{"compound": "monoclinic hafnium(IV) oxide", "space_group": "P2₁/c", "system": "lanthanum substituting for hafnium paired with sulfur substituting for oxygen, O site (3 × Hf, 2.04–2.14 Å), q = -1", "method": "r²SCAN", "O Bader charge (mean of 3 atoms, 3.5 Å from defect centre) [e]": -1.35, "Bader atomic charge at a single O site (distance to defect centre: 3.6 Å) [e]": -1.35, "Bader atomic charge at a single O site (distance to defect centre: 3.8 Å) [e]": -1.35, "Bader atomic charge at a single O site (distance to defect centre: 3.9 Å) [e]": -1.29, "Bader atomic charge at a single Hf site (distance to defect centre: 4.0 Å) [e]": 2.63}
{"compound": "HfZrO4", "space_group": "Pc", "system": "N on O's site next to Y on Zr's site, polar orthorhombic phase, Hf and Zr in alternate (001) planes, charge +2, on the O site with 2 Hf at 2.04 to 2.13 Å and 1 Zr at 2.17 Å", "method": "r²SCAN", "Bader atomic charge at a single O site (distance to defect centre: 2.2 Å) [e]": -0.90, "Bader atomic charge at a single O site (distance to defect centre: 2.3 Å) [e]": -1.35, "Bader atomic charge at a single Hf site (distance to defect centre: 2.4 Å) [e]": 2.53, "Bader atomic charge at a single O site (distance to defect centre: 2.5 Å) [e]": -1.33, "Bader atomic charge at a single O site (distance to defect centre: 2.6 Å) [e]": -1.35, "Bader atomic charge at a single Hf site (distance to defect centre: 2.6 Å) [e]": 2.61}
{"compound": "α-cristobalite SiO2(101) with 4.9 single silanols per nm²", "system": "O atom (in C4H10GaO3; bonded to 2 O) of the adsorbed product of the step O-GaEt2* + O3 → O-GaEt(CH2CH2-OOOH)* (earlier: GaEt3 binds at O-H and loses Et as C2H6), coverage 0.61 per nm²", "method": "r2SCAN on r2SCAN+rVV10 geometries", "remark": "the product may have lower forms", "Bader charge on O in the ground state [e]": -0.12}
{"compound": "monoclinic zirconium(IV) oxide", "space_group": "P2₁/c", "system": "strontium substituting for zirconium paired with tantalum substituting for zirconium, q = -1", "method": "r²SCAN", "Bader atomic charge at a single O site (distance to defect centre: 1.3 Å) [e]": -1.25, "Bader atomic charge at a single O site (distance to defect centre: 1.4 Å) [e]": -1.23, "Bader atomic charge at a single O site (distance to defect centre: 2.4 Å) [e]": -1.26, "Bader charge of one O atom 2.7 Å from the defect center (lower value of the 2 types at that distance) [e]": -1.35, "Bader charge on a single O atom at 2.7 Å from the defect centre, the higher of 2 distinct values there [e]": -1.28, "Bader atomic charge at a single O site (distance to defect centre: 2.9 Å) [e]": -1.34}
{"compound": "α-Al2O3", "space_group": "R-3c", "system": "La on Al's site next to Si on Al's site, charge -1, atom: O with 1 Si at 1.69 Å, 2 Al at 1.87 to 2.01 Å and 1 La at 2.42 Å, 1.7 Å from the defect", "method": "r²SCAN", "ground-state Bader charge of O [e]": -1.65, "shift in the QTAIM atomic charge of O from its value in the defect-free crystal [e]": 0.02}
{"compound": "magnesium monoxide (MgO)", "system": "boron substituting for magnesium paired with scandium substituting for magnesium, charge 0, atom: O with 1 B at 1.50 Å and 4 Mg at 2.08 to 2.33 Å, 1.5 Å from the defect", "method": "r²SCAN", "ground-state Bader charge of O [e]": -1.68, "shift in the QTAIM atomic charge of O from its value in the defect-free crystal [e]": -0.01}
{"compound": "α-quartz GeO2", "space_group": "P3121", "system": "P on Ge's site next to a vacancy of O, charge -1", "method": "r²SCAN", "remark": "the vacancy's electrons may be shared out unevenly", "Bader atomic charge at a single O site (distance to defect centre: 4.1 Å) [e]": -1.25, "Bader atomic charge at a single O site (distance to defect centre: 4.3 Å) [e]": -1.26, "O Bader charge (mean of 2 atoms, 4.5 Å from defect centre) [e]": -1.27, "Bader atomic charge at a single O site (distance to defect centre: 4.6 Å) [e]": -1.25, "Ge Bader charge (mean of 2 atoms, 5.3 Å from defect centre) [e]": 2.48}
{"compound": "hydroxylated bixbyite Y₂O₃(111) substrate with 3.1 × 10¹⁴ bridging OH groups/cm²", "system": "surface O atom (bonded to H and 2 Y; donating an H bond to O; 0.1 Å above the adsorbate-free surface's top heavy atom) beside reacted acetylacetone (enol) (split into C5H7O2 (on Y) and H (on O)), 0.52 nm⁻² coverage", "method": "r2SCAN on r2SCAN+rVV10 geometries", "remark": "other products may be lower", "Bader charge on O in the ground state [e]": -1.40, "atoms-in-molecules (AIM) charge on O with the core vacancy present and its charge counted [e]": -0.83}